Computed values

rev-vdW-DF2 predicts that the reaction HCOOH* + Cl* → HCOO* + HCl* on Mo(110) precovered with 5.3 Cl per nm² (1.12 nm² cell) (remark: this method missed its lab check on clean surfaces' barriers; an adsorbed state may be short-lived; the layer rearranges into a higher form than its reference, and a lower one may exist; only an estimate, as no saddle converged) has a reverse activation barrier from the separately adsorbed products of 0.28 eV.
HSE06 on r²SCAN geometries gives an O atom (neighbours Ga at 1.91 Å (which has 3 O), Zn at 2.02 Å (4 O), Zn at 2.07 Å (4 O), Zn at 2.08 Å (4 O); 2.74 Å from the defect) at an O vacancy (charge 0; the missing O was bonded to 2 Ga and 1 Zn; nearest metals Ga at 1.4 Å, Ga at 1.5 Å, Zn at 2.8 Å, In at 2.9 Å and In at 3.4 Å) in InGaZnO<sub>4</sub> in the amorphous state (remark: such values missed their lab check; a learned potential made the glass; includes a lasting rearrangement of the glass) a quadrupole coupling C_Q of ¹⁷O of -3.17 MHz and a field-gradient asymmetry η of 0.75.
LC-ωPBE-D3(BJ)/SMD//B3LYP-D4 predicts that the aqueous cleavage of the Si-Si bond of Si(OH)3-SiH3 (a cluster model of silicon) by HF with H3O⁺ (3 further explicit waters, etchant at 1 mol/L, its parts already together, associative path) (remark: this method missed its lab check; the change with temperature is unreliable) has a log10 of the Eyring rate per bond in s⁻¹ (80 °C, 1 mol/L of preassociated etchant) of -6.3.
r²SCAN+rVV10//rev-vdW-DF2 gives AlBr<sub>2</sub>I(ads) → AlBr<sub>2</sub>(ads) + I(ads) on Al-terminated γ-TiAl(110) (remark: this method puts whole depositions too far uphill; the slab's lower magnetic state isn't used) a reaction energy (each species adsorbed separately) of -0.01 eV.
r²SCAN+rVV10 gives the reaction Si-C + H2O → Si-OH + H-C of one molecule with one Si-C bond in amorphous Si<sub>40</sub>C<sub>44</sub>H<sub>60</sub> (SiC:H, [H] = 42 at.%) (at one 1.9 Å bond picked for a low transition state, with the attacked Si bonded to 4 C, and the leaving C to 4 Si at angles of 86°, 121° and 122° to the bond, at the transition state) (remark: the glass is a bond-switching model) an imaginary wavenumber with the rest of the glass held still of 760 cm-1, a distance from the attacked Si to the leaving C of 2.13 Å, a distance from the attacked Si to the molecule's O of 1.96 Å, a distance from the molecule's O to the transferred H of 1.27 Å and a distance from the leaving C to the transferred H of 1.28 Å.
harmonic transition-state theory on rev-vdW-DF2 predicts that MoOBr<sub>4</sub>_ads → MoBr<sub>4</sub>_ads + O_ads on silicon-terminated tetragonal MoSi<sub>2</sub>(112) (remark: this method missed its lab check on barriers; the surface itself rearranges; a lower path, on which other bonds change too, may exist; only an estimate, as no saddle converged) has a log10 of the forward rate constant in s⁻¹ (200 °C) of 8.7, a log10 of the forward rate constant in s⁻¹ (300 °C) of 9.3 and a log10 of the forward rate constant in s⁻¹ (400 °C) of 9.7.
optB88-vdW//rev-vdW-DF2 gives Al2 Pt1 (110) [Fm-3m] (remark: not checked against measurements) a surface energy of 1.43 J/m2.
transition-state theory on ωB97M-V//r²SCAN+rVV10 gives the reaction triazole → C2H2N3* + H* (by N-H scission, opening one of the surface's Si-O bonds; triazole = 1,2,4-triazole) on methylated amorphous SiO2 (a model of SiOCH), with 2.8 Si-CH3 and 1.4 OH per nm² (1.45 nm² cell, gas at 10 Pa) (remark: r2SCAN+rVV10 missed its lab check on sticking probabilities; one patch of a glass that a learned potential made; the product can fall back, so it assumes a further step that takes 1 s; the slab may have a lower form; with estimated vibrations) a log10 of the net rate per site in s⁻¹, ignoring competing reactions (150 °C) of -20.5, a log10 of the net rate per site in s⁻¹, ignoring competing reactions (250 °C) of -19.3, a log10 of the net rate per site in s⁻¹, ignoring competing reactions (350 °C) of -18.4 and a log10 of the net rate per site in s⁻¹, ignoring competing reactions (450 °C) of -17.8.